Simulation summary

Compound	Space group	Functional	Formation enthalpy [eV/atom]
ZnNiPt$_2$O$_4$	F222	r2SCAN+U	-0.97